| Compound | Theory | Shortest distance across [Å] | Interface dipole [eV] |
|---|---|---|---|
| Mo3Si(100) deposited on Bi2MgO6(100) | r²SCAN+rVV10 | 1.79 | -1.65 |
| Zr3AlN(001) deposited on SrHBr(001) | r²SCAN+rVV10 | 2.83 | 0.70 |
| Mg(0001) deposited on SrTiO3(100) | r²SCAN+rVV10 | 1.96 | 0.02 |
| TaAs2(100) deposited on La2O2S(0001) | r²SCAN+rVV10 | 1.92 | 2.02 |
| Pm-3m RuAl(110) on Pbam Ca2SnO4(010) | r²SCAN+rVV10 | 1.80 | 0.72 |
| HfSi2(021) deposited on AlAs(110) | r²SCAN+rVV10 | 2.30 | 0.64 |
| Pt(100) deposited on Ca3Ti2O7(100) | r²SCAN+rVV10 | 2.12 | 3.68 |
| ZrSi2(010) deposited on Fe2O3(01-12) | r²SCAN+rVV10 | 2.01 | -0.23 |